First-principles data

When Li<sub>4</sub>CaCr<sub>3</sub>O<sub>12</sub> (I-4) is calculated with r2SCAN, the magnetization M is 0.00 Bohr magnetons per atom.

When Sn2GeO6 (Pbcn) is calculated with r2SCAN, the magnetization M is 0.00 Bohr magnetons per atom.